α-cristobalite SiO2(101) surface with 4.9 single silanol groups per nm², band of the O-H stretch of weakly hydrogen-bonded OH bonded to Si (one mode per cell) at the reacting site before the step Zn-O-H* + Hf(NMe2)4 → Zn-O-Hf(NMe2)3* + HNMe2 (earlier: ZnMe2 binds at O-H and loses Me as CH4, then H2O replaces the grafted group's Me with OH, releasing CH4), 1.6 nm² surface cell / r2SCAN+rVV10 (remark: such values missed their lab check in r2SCAN+rVV10) / harmonic vibrational frequency 3703 cm-1 / harmonic wavenumber after deuteration (H → D) 2697 cm-1
bare Mo(110) surface, gain peak (mostly the antisymmetric C-H stretch of CH3 bonded to Si) in the infrared difference spectrum (after less before, reacting groups only, field normal to the surface, 20 cm-1 line width) of the step SiMe3(NMe2) → SiMe3* + NMe2*, 1.1 nm² surface cell / r2SCAN+rVV10 (remark: such values missed their lab check in r2SCAN+rVV10; the product may have lower forms) / harmonic vibrational frequency 3079 cm-1
amorphous HfO2 with 6.7 OH per nm², band of the Hf-O stretch of O bonded to Hf and Mo (the lower in wavenumber of 2 such; one mode per cell) at the reacting site after the step O-H* + MoO2Cl2 → O-MoO2Cl* + HCl, 1.2 nm² cell / rev-vdW-DF2 (remark: such values missed their lab check in r2SCAN+rVV10; one small patch, and a learned potential made the glass; the product may have lower forms) / harmonic vibrational frequency 489 cm-1
Si(100)-(2×1), with one NH2 and one H on each dimer, and every NH2 on the same side of the row, band of the rock of CH3 bonded to C (mixed with the rock of CH2 bonded to C and N; the lower in wavenumber of 2 such; 2 modes per cell) at the reacting site after the step N-H* + Hf(NEtMe)4 → N-Hf(NEtMe)3* + HNEtMe, 1.2 nm² cell / DFT-PBEsol (remark: the product may have lower forms) / ω_harm (intensity-weighted mean) 755 cm-1
a-InGaZnO4 terminated by OH at an areal density of 6.9 nm⁻², band of the Ga-O stretch of OH bonded to Ga (2 modes per cell) at the reacting site after the step O-GaMe2* + H2O → O-GaMe(OH)* + CH4 (earlier: GaMe3 binds at O-H and loses Me as CH4), 1.2 nm² surface cell / rev-vdW-DF2 (remark: such values missed their lab check in r2SCAN+rVV10; one small patch, and a learned potential made the glass; the product may have lower forms) / ω_harm (intensity-weighted mean) 596 cm-1
(0001)-oriented β-Si3N4 with 6.0 NH2 and 6.0 NH surface species per nm², band of the bend of NH bonded to two Si (mixed with the torsion of NH2 bonded to Si; the lower in wavenumber of 2 such; one mode per cell) at the reacting site after the step N-H* + HfCl4 → N-HfCl3* + HCl, 1.5 nm² surface cell / rev-vdW-DF2 (remark: such values missed their lab check in r2SCAN+rVV10; the product may have lower forms) / harmonic vibrational frequency 679 cm-1
wurtzite GaN, As_N–B_Ga complex, charge +1, Cs symmetry, local vibrational mode: the 4th highest of 7, mostly of atoms other than the defect's B, in a phonon gap / DFT-r2SCAN (remark: its lab check passed, but had no case like this) / harmonic frequency 497 cm-1 / harmonic wavenumber ν̃ after ¹¹B → ¹⁰B isotope substitution of the defect boron atom 498 cm-1
zinc-blende GaAs in F-43m, As on Ga's site next to B on Ga's site, charge 0, Cs symmetry, local vibrational mode: the 3rd highest of 3 / PBEsol at r2SCAN's lattice / harmonic mode frequency ω (64-site supercell, Brillouin zone sampled at one point) 480 cm-1